First-principles data

compound; space group; case; method; remark; result
Co; Fm-3m; (11 -1 1) surface plane, off-cut from (100), not reconstructed; LDA on rescaled PBEsol geometries; not checked against measurements; surface energy 3.3 J/m²
a free-standing (100) film of 6 cation layers cut from cubic (fluorite, Fm-3m) CeO2; -; with 1 × (O added as a peroxide) on each face per 29 Å² cell; r2SCAN on r2SCAN+rVV10 geometries; not checked against measurements; "surface energy (mean of both faces, relative to the crystal and free O2 at 0 K) 1.5 J/m²; energy relative to the bulk cubic (fluorite, Fm-3m) phase and free O2 at 0 K 459.3 meV per cation; energy change from the bare film (per O added as a peroxide, taking up O2, negative if favorable) -0.320 eV; magnitude of the difference between its faces' vacuum levels 0.00 eV"
vacuum-separated ZrO2 (111) slab containing 3 cation planes and constructed from the nonpolar orthorhombic structure (space group Pbcn); -; indexing cell: 5.0 × 5.6 × 5.2 Å, adsorbates: none; HSE06 on r2SCAN+rVV10 geometries; "not checked against measurements; the Pbcn crystal isn't quite a minimum; it may have no barrier to the lower form; only metastable"; "surface energy (mean of both faces) 1.4 J/m²; energy relative to the bulk monoclinic (P21/c) phase 796.0 meV per cation; magnitude of the difference between its faces' vacuum levels 0.50 eV"
isolated slab with 8 metal-atom layers built from bulk ferroelectric Pca21 Hf0.5Zr0.5O2 in the (101) orientation; -; polarization parallel to c, Hf and Zr on alternate planes, +1.5% in-plane biaxial strain, 1 × (OH⁻ added at the polarization's positive face, H⁺ added at its negative face) per 38 Å² cell; one-shot HSE06 on r2SCAN+rVV10 orbitals and geometries; not checked against measurements; "surface energy (mean of both faces, relative to the equally strained crystal and free H2O at 0 K) 1.2 J/m²; energy relative to the bulk monoclinic (P21/c) phase without strain and free H2O at 0 K 429.6 meV per cation; energy of the equally strained crystal that it was cut from relative to the bulk monoclinic (P21/c) phase without strain 83.3 meV per cation"
Rh(320) surface; Fm-3m; off-cut from (110), not reconstructed; RPBE on rescaled PBEsol geometries; not checked against measurements; surface energy 2.2 J/m²
freestanding (001)-oriented film of GeO2 in the α-PbO2 structure (Pbcn, 6 cation layers thick); -; Miller indices referred to a 4.3 × 5.3 × 4.8 Å cell, 2×1 surface cell, 5 H2O adsorbed per 46 Å² cell on each surface; one-shot HSE06 on r2SCAN+rVV10 orbitals and geometries; the same calculation in r2SCAN+rVV10 missed its lab check; "surface energy (mean of both faces, relative to the crystal and free H2O at 0 K) -0.5 J/m²; energy change from the bare film (per H2O taken up, negative if favorable) -0.980 eV"